Simulation summary

We ran HSE03 on Au2NaKRb4O2 in P4/mmm and found that its calculated electronic band gap is 1.15 eV.

We ran PBEsol on GaAl5P3As3 in P3m1 and found that its cell volume per atom is 21.6 Å³/atom.